Computed values

| compound | space group | system | theory | remark | ⁷³Ge A-tensor principal component with the smallest absolute value [MHz] | principal HFCC A(⁷³Ge), intermediate in magnitude [MHz] | principal component of A(⁷³Ge) with the largest absolute value [MHz] |
|---|---|---|---|---|---|---|---|
| α-quartz germanium dioxide | P3₁21, no. 152 | N substituting for O adjacent to N substituting for O, charge -1, spin 1/2, about C1 symmetry, nucleus: Ge with 3 O at 1.74 to 1.76 Å and 1 N at 1.81 Å, 1.81 Å from the atom with the most spin | HSE06 | this charge is never the stable one; the isotropic part lacks core polarization | 20.5 | 21.8 | 22.5 |
| diamond-cubic germanium | - | substitutional W, at the measured lattice, charge -1, spin 1/2, about D2d symmetry, nucleus: Ge with 4 Ge at 2.45 Å, 6.17 Å from the atom with the most spin, mean of 4 alike | HSE06 | the isotropic part lacks core polarization | -0.89 | -0.92 | -1.37 |